Computed values

DD-PBE0 on HSE06 geometries run on bixbyite indium oxide [No. 206], N dopant on an O site next to a Ga dopant on an In site, charge +3, spin 1, on the In site with 6 O at a mean 2.19 Å, about C1 symmetry, nucleus: In with 6 O at 2.09 to 2.48 Å, 3.36 Å from the atom with the most spin (remark: the ground state is unsure) finished: e²Qq/h of ¹¹⁵In = 293 MHz, Voronoi spin population of the atom = 0.006 electrons
r2SCAN on HSE06 geometries run on IGZO [No. 10], Zn antisite on the Ga site next to a W dopant on an In site, Ga and Zn ordered in rows, charge +1, spin 1/2, on the In site with 6 O at a mean 2.19 Å, about C1 symmetry, nucleus: In with 6 O at 2.14 to 2.31 Å, 3.34 Å from the atom with the most spin, mean of 2 alike finished: e²Qq/h of ¹¹⁵In = 213 MHz, Voronoi spin population of the atom = 0.017 electrons
DD-PBE0 on HSE06 geometries run on wurtzite zinc oxide, In dopant on a Zn site next to an Ag dopant on a Zn site, charge +1, spin 1/2, about C1 symmetry, nucleus: In with 4 O at 2.01 to 2.06 Å, part of the defect, 3.55 Å from the atom with the most spin finished: e²Qq/h of ¹¹⁵In = -95.1 MHz, Voronoi spin population of the atom = 0.000 electrons
HSE06 run on β-gallium oxide [No. 12], In dopant on a Ga site next to a Be dopant on a Ga site, charge +1, spin 1, on the Ga site with 4 O at a mean 1.84 Å and the Ga site with 6 O at a mean 2.00 Å, about C1 symmetry, nucleus: In with 6 O at 2.06 to 2.26 Å, part of the defect, 2.26 Å from the atom with the most spin finished: e²Qq/h of ¹¹⁵In = 228 MHz, asymmetry parameter η = 0.05, Voronoi spin population of the atom = -0.004 electrons, integrated s spin density inside the atomic PAW sphere = -0.003 electrons, PAW-sphere p spin population of the atom = -0.004 electrons, integrated d spin density inside the atomic PAW sphere = 0.001 electrons
r2SCAN on HSE06 geometries run on wurtzite gallium nitride [No. 186], Ga vacancy next to an In dopant on a Ga site, charge -1, spin 1, about Cs symmetry, nucleus: In with 4 N at 2.04 to 2.19 Å, part of the defect, 4.57 Å from the atom with the most spin finished: e²Qq/h of ¹¹⁵In = -223 MHz, Voronoi spin population of the atom = 0.001 electrons